Computed values

When the gas-phase reaction Mo(OEt)6 + NH3 → Mo(NH2)(OEt)5 + EtOH is calculated with PBE0-D3(BJ), the magnitude of the transition state's imaginary frequency is 821 cm-1, the N-H distance in the transition state (breaking bond) is 1.310 Å, the Mo-O distance in the transition state (breaking bond) is 2.274 Å, the O-H distance in the transition state (forming bond) is 1.148 Å and the Mo-N distance in the transition state (forming bond) is 2.183 Å.
We ran harmonic transition-state theory on RPBE//rev-vdW-DF2 on the reaction C2H5* → CH3CH* + H* on Al-terminated RuAl(100) and found that its log10 of the forward rate constant in s⁻¹ (200 °C) is -6.9, its log10 of the forward rate constant in s⁻¹ (300 °C) is -3.4, its log10 of the forward rate constant in s⁻¹ (400 °C) is -1.0 and its log10 of the backward rate constant in s⁻¹ (300 °C, per site at unit coverages) is 3.4.
We ran r2SCAN on C substituting for Al in an off-center position in intermetallic Re2Al (I4/mmm) and found that its relaxation volume (216-site supercell) is -1.2 Å³, its distance from the defect atom to the nearest Re atom is 2.05 Å, its displacement of the C defect atom from the center of its site is 1.27 Å and its Bader charge of the C defect atom is -1.14 e.
We ran r2SCAN on V_O with 2 added H near the a-SiO2/a-InGaZnO4 interface (6.4 Å into the a-InGaZnO4 from interface 1) (remark: one site in one model; a nearby site is lower; a lower state of another sort isn't counted; a lower structure may be missing; the passivant doesn't stay bonded at the defect; includes a wider rearrangement of the stack; an unsure charge correction; its depth differs with its charge; not checked against measurements) and found that its passivation reaction energy (negative if exothermic) exchanging atoms with H2 molecules (Fermi level at mid-gap of amorphous InGaZnO4) is -3.23 eV.
We ran HSE06 on r²SCAN geometries on a Zn atom (bonded to 4 O at 1.94 to 2.04 Å) in amorphous In-Ga-Zn oxide (In:Ga:Zn = 1:1:2) (defect-free, quenched sample 3) (remark: such values missed their lab check; a learned potential made the glass) and found that its quadrupole coupling C_Q of ⁶⁷Zn is -13.3 MHz.
When the band of the Ge-H stretch of GeH bonded to three Ge (2 modes per cell) at the reacting site after the step SiH2Cl2(g) → SiHCl2* + H* (at two bonded surface atoms (bare Ge and bare Ge)) on (110)-oriented germanium with hydrogen surface termination outside the reaction site (lateral cell size 1.4 nm²) is calculated with rev-vdW-DF2 (remark: the product may have lower forms), the mean length of the stretching bonds is 1.556 Å.
We ran r²SCAN on r²SCAN+rVV10 geometries on the 180° domain wall on (11-20) in wurtzite Al0.917Lu0.083N (the armchair inversion boundary, one random arrangement of 240 sites) (remark: not checked against measurements) and found that its wall energy is 247 mJ/m² and its mean barrier for the wall to move one step, held flat is 279 mJ/m².
We ran ωB97M-V/SMD//B3LYP-D4 on the second intermediate in the aqueous cleavage of the Si-As bond of Si(OH)3-AsH2 (a cluster model of arsenic-doped silicon) by OH⁻ (3 further explicit waters, etchant at 1 mol/L, associative path; at this point: with the bond broken and a new group on the center) and found that its intrinsic atomic orbital charge on the central Si is 1.93 e and its intrinsic atomic orbital charge on the leaving As is -0.65 e.
When the initial uptake of tetrakis(ethylmethylamido)hafnium after the inhibitor (dimethylamino)trimethylsilane (100 Pa; a full layer wherever it stays) on bare Cu(111) versus amorphous SiO2 with 4.1 OH per nm² (precursor at 10 Pa) is calculated with transition-state theory on optB88-vdW//r²SCAN+rVV10 (no better than guessing on published processes) (remark: r2SCAN+rVV10 missed its lab check on sticking probabilities; first steps on ideal surfaces, not a film's selectivity; one patch of a glass that a learned potential made; the slab has a lower form; this approach missed its lab check on selectivity; uptake on Cu(111) may be too high; uptake on SiO2 may be too high), the log10 of the uptake rate on Cu(111) over that on SiO2 (150 °C) is 22.5 and the log10 of the uptake rate on Cu(111) over that on SiO2 (250 °C) is 20.4.
When the reaction Si-O + HF → Si-F + H-O of one molecule with one Si-O bond in porous OSG low-k dielectric (SiCOH) with Si:CH3 = 3:2 (represented by Si27C18O45H54) (one bond chosen for a low TS, 1.64 Å long, coordination 3 O + 1 C at the attacked Si and 2 Si at the leaving O, angle at that O 128°) is calculated with r²SCAN+rVV10 (remark: barely checked against measurements; the glass is a bond-switching model; probably about 0.2 eV too low, to judge by coupled cluster on molecules), the transition-state energy (relative to the free gas and the empty glass) is 0.62 eV and the activation barrier (from the molecule's lowest state beside the bond) is 1.01 eV.
When polar orthorhombic (Pca21) ZrO2 with Sc on 12.5% of the cation sites and F on 6.25% of the anion sites (unstressed, one Zr28Sc4O60F4 SQS, uniform polarization inversion, SA-type oxygen displacement across the cation planes, Pbcm structure on the path) is calculated with PBEsol (remark: the same calculation in r2SCAN+rVV10 missed its lab check; real films switch at far lower fields), the intrinsic coercive field from the path's steepest slope (forward) is 13.2 MV/cm and the intrinsic coercive field from the path's steepest slope (backward) is 13.2 MV/cm.
We ran r2SCAN on a Zn atom (bonded to 4 O; to 5 O without the defect; 2.38 Å from the defect) at an O vacancy holding one H (charge -1; as H on metal; the missing O was bonded to 1 In, 1 Ga and 2 Zn; nearest metals Zn at 1.9 Å, Ga at 1.9 Å, In at 2.3 Å, Zn at 2.4 Å and Ga at 3.5 Å) in amorphous InGaZnO4 with a low mass density of 5.53 g cm⁻³ (remark: not checked against measurements; a learned potential made the glass; it may ionize in a larger cell; metals trap two of the electrons, and in HSE06 such forms are almost never as stable as charge +1; without the cell's charged background, about 0.2 eV higher per unit of positive charge; with the core hole its sign may differ) and found that its initial-state Zn 1s binding-energy shift (relative to its element's mean in the defect-free film) is -0.01 eV and its initial-state Zn 1s binding-energy shift (relative to the same atom without the defect) is 0.23 eV.
We ran B2GP-PLYP-D3(BJ)//ωB97X-D3(BJ) on the reaction NiF2(g) + e⁻ → NiF(g) + F⁻(g) (remark: not checked against measurements) and found that its thermochemical threshold energy at 0 K is 1.34 eV.
When gaseous TeH(NMe2) (name: (dimethylamido)hydridotellurium) is calculated with CCSD(T)//ωB97X-D3(BJ) (remark: not checked against measurements), the vertical ionization energy is 8.38 eV, the adiabatic ionization energy is 7.55 eV, the adiabatic electron affinity (the anion is in loosely held pieces) is 0.60 eV and the anion vertical detachment energy (the anion is in loosely held pieces) is 2.32 eV.
When AlI3 adsorbed on Al-terminated theta-CuAl2(001) is calculated with optB88-vdW//rev-vdW-DF2 (remark: the same calculation in rev-vdW-DF2 missed its lab check on binding energies; some starts fell apart, so it may be short-lived), the harmonic free energy of adsorption at 10 Pa (200 °C) is -0.94 eV, the harmonic free energy of adsorption at 10 Pa (300 °C) is -0.67 eV and the harmonic free energy of adsorption at 10 Pa (400 °C) is -0.41 eV.
We ran HSE06 on r²SCAN+rVV10 geometries on Ti-alloyed polar Pca2₁ ZrO2 with Ti on 6.25% of cation sites ((111) film, -3% biaxial strain, Zr30Ti2O64 SQS cell, homogeneous polarization switching via the tetragonal phase) and found that its calculated band gap (at the transition state) is 4.62 eV.